Compound & Case & Theory & Remark & C 1s core-level shift vs. C bound to 3 H and another C in gas-phase TEMAH [eV] \\
\hline
(101) surface of α-cristobalite SiO₂ with a single-silanol density of 4.9 nm⁻² & C atom (in C6H18HfN3; bonded to 3 H and C; one of 2 alike) of the adsorbed product of the step O-Hf(NEtMe)3* + NH3 → O-Hf(NH2)(NEtMe)2* + HNEtMe (earlier: Hf(NEtMe)4 binds at O-H and loses NEtMe as HNEtMe), surface coverage 0.61 nm⁻² & PBEsol ΔSCF on r2SCAN+rVV10 geometries & not checked against measurements; the product may have lower forms & -0.35 \\